DFT (r2SCAN) predicts that AlMgSr (No. 62) has an interband ε2 (3 eV) of 9.5 and an interband ε2 (5 eV) of 3.1.

DFT (r2SCAN) gives AuRu2La3 (No. 123) an interband ε2 (3 eV) of 15 and an interband ε2 (5 eV) of 7.6.

DFT (r2SCAN) predicts that AlNi3YB (No. 191) has an interband ε2 (3 eV) of 10 and an interband ε2 (5 eV) of 7.4.

DFT (r2SCAN) gives PdAuGe2 (P-3m1) an interband ε2 (3 eV) of 8.6 and an interband ε2 (5 eV) of 5.8.

DFT (r2SCAN) gives InCuPt6 (No. 123) an interband ε2 (3 eV) of 12 and an interband ε2 (5 eV) of 5.2.

DFT (r2SCAN) predicts that Pd2Mg3Ba2 (No. 12) has an interband ε2 (3 eV) of 7.2 and an interband ε2 (5 eV) of 3.1.

DFT (r2SCAN) predicts that Ni4CoZr (No. 216) has an interband ε2 (3 eV) of 14 and an interband ε2 (5 eV) of 8.9.

DFT (r2SCAN) predicts that ScMo3 (Immm) has an interband ε2 (3 eV) of 20 and an interband ε2 (5 eV) of 15.

DFT (r2SCAN) predicts that CaLaRh4Ge4 (P4/mmm) has an interband ε2 (3 eV) of 12 and an interband ε2 (5 eV) of 7.0.

DFT (r2SCAN) gives PtY3Ge3 (No. 12) an interband ε2 (3 eV) of 15 and an interband ε2 (5 eV) of 9.4.

DFT (r2SCAN) gives SnPd6Ca (No. 187) an interband ε2 (0.5 eV) of 95, an interband ε2 (0.75 eV) of 53, an interband ε2 (1 eV) of 36, an interband ε2 (1.25 eV) of 32, an interband ε2 (1.5 eV) of 29 and an interband ε2 (2 eV) of 17.

DFT (r2SCAN) predicts that Zn2NbTi (No. 123) has an interband ε2 (3 eV) of 18 and an interband ε2 (5 eV) of 5.0.

DFT (r2SCAN) predicts that RuNiSrB2 (No. 119) has an interband ε2 (0.5 eV) of 20, an interband ε2 (0.75 eV) of 44, an interband ε2 (1 eV) of 32, an interband ε2 (1.25 eV) of 19, an interband ε2 (1.5 eV) of 16 and an interband ε2 (2 eV) of 15.

DFT (r2SCAN) predicts that In3Pt4CaSr2 (No. 115) has an interband ε2 (3 eV) of 8.2 and an interband ε2 (5 eV) of 5.0.

DFT (r2SCAN) gives GaZn2Pd4Hf (No. 123) an interband ε2 (0.5 eV) of 51, an interband ε2 (0.75 eV) of 32, an interband ε2 (1 eV) of 19, an interband ε2 (1.25 eV) of 15, an interband ε2 (1.5 eV) of 14 and an interband ε2 (2 eV) of 11.

DFT (r2SCAN) predicts that BiSnHf6 (No. 200) has an interband ε2 (0.5 eV) of 64, an interband ε2 (0.75 eV) of 48, an interband ε2 (1 eV) of 27, an interband ε2 (1.25 eV) of 28, an interband ε2 (1.5 eV) of 23 and an interband ε2 (2 eV) of 18.

DFT (r2SCAN) predicts that Au4LaCa3 (No. 229) has an interband ε2 (3 eV) of 4.7 and an interband ε2 (5 eV) of 7.3.

DFT (r2SCAN) gives GaCu4Ba2Ge3 (No. 115) an interband ε2 (3 eV) of 10 and an interband ε2 (5 eV) of 6.5.

DFT (r2SCAN) gives GaNbRu2 (No. 123) an interband ε2 (0.5 eV) of 20, an interband ε2 (0.75 eV) of 12, an interband ε2 (1 eV) of 13, an interband ε2 (1.25 eV) of 18, an interband ε2 (1.5 eV) of 24 and an interband ε2 (2 eV) of 31.

DFT (r2SCAN) predicts that Ni2ZnGa (P4/mmm) has an interband ε2 (3 eV) of 5.9 and an interband ε2 (5 eV) of 9.1.

DFT (r2SCAN) predicts that IrPtGe4 (I41/amd) has an interband ε2 (0.5 eV) of 46, an interband ε2 (0.75 eV) of 37, an interband ε2 (1 eV) of 35, an interband ε2 (1.25 eV) of 35, an interband ε2 (1.5 eV) of 30 and an interband ε2 (2 eV) of 15.

DFT (r2SCAN) predicts that Zr3Al5 (Pmmm) has an interband ε2 (3 eV) of 17 and an interband ε2 (5 eV) of 12.

r²SCAN+rVV10 gives ZnAg2GeTe4 (No. 121) an interband ε2 (0.5 eV) of 4.1, an interband ε2 (0.75 eV) of 6.8, an interband ε2 (1 eV) of 5.5, an interband ε2 (1.25 eV) of 5.0, an interband ε2 (1.5 eV) of 5.8 and an interband ε2 (2 eV) of 4.3.

DFT (r2SCAN) gives ordered Zr2.5Ti0.5In2 (No. 123) an interband ε2 (0.5 eV) of 55, an interband ε2 (0.75 eV) of 26, an interband ε2 (1 eV) of 24, an interband ε2 (1.25 eV) of 27, an interband ε2 (1.5 eV) of 23 and an interband ε2 (2 eV) of 18.